Simulation summary

Task: estimate the r²SCAN result for an O atom (bonded to 1 In, 1 Ga and 1 Zn; 2.41 Å from the defect) at an O vacancy holding one H (charge -1; as H on metal; the missing O was bonded to 1 In and 2 Zn; nearest metals In at 1.7 Å, Zn at 1.8 Å, Zn at 1.9 Å, Zn at 2.5 Å and Zn at 3.2 Å) in reduced-density amorphous InGaZnO$_4$ (ρ = 5.24 g cm⁻³) (remark: not checked against measurements; a learned potential made the glass; metals trap two of the electrons, and in HSE06 such forms are almost never as stable as charge +1; without the cell's charged background, about 0.2 eV higher per unit of positive charge; with the core hole its sign may differ).
Answer: initial-state ΔBE(O 1s) vs. the O mean in the defect-free film -0.28 eV and initial-state chemical shift of the O 1s XPS binding energy from the same atom's defect-free value -0.12 eV